Q: What does vdW-DF2 give for Sr2Sb5As (Cm)?
A: The energy of mixing from SrSb3 and SrAs3 in the C2/m structure is 10.84 meV/atom.

Q: What does HISS+SOC give for NbZn₂ (P6/mmm) (remark: without LO-TO splitting)?
A: The highest zone-center phonon is 266 cm⁻¹.

Q: What does PBEsol give for Ru₅Ni (P4/mmm)?
A: The volume is 12.9 Å³ per atom.

Task: estimate the LDA result for SnGeSi₄ (P3m1) (-1.6% [0001] uniaxial strain).
Answer: density of states within about 0.4 eV of the Fermi level 0.074 states/eV per atom, energy relative to the unstrained cell 2.817 meV/atom and uniaxial stress, positive in tension -2.583 GPa